gaseous Rh(SiH3)⁻, doublet, anion of: (silyl)rhodium
functional: ωB97X-D3(BJ)
Rh–Si distance: 2.234 angstrom

gas-phase silylation RhCp(CO)2 + SiH4 → Rh(SiH3)(CO)2 + CpH
functional: ωB97X-D3(BJ)
length of the newly formed Rh–Si bond in the first product: 2.29 angstrom
first-product Mayer bond order for the newly created Rh–Si bond: 1.06
Hirshfeld partial charge on the Rh atom of the first product: 0.07 e
d(H–C) of the new bond in the second product: 1.11 angstrom
H-C Mayer BO (bond formed, product 2): 0.92